DFT results

Zr at the (10-13)[1-210] symmetric tilt grain boundary of hcp Ru, one solute atom per 0.67 nm² by DFT-r2SCAN (remark: this method missed its lab check) -> solute binding energy at the most stable site relative to a substitutional site in bulk Ru, negative if bound -0.98 eV